Formula	Space group	Case	Method	Total spin magnetic moment of the cell [Bohr magnetons]	Highest spin moment of any atom [Bohr magnetons]
Sn3GeO8	Pmm2	neutral vacancy on the Sn sublattice (site 6 of 6), 24 atoms/cell	PW91	3.995	0.452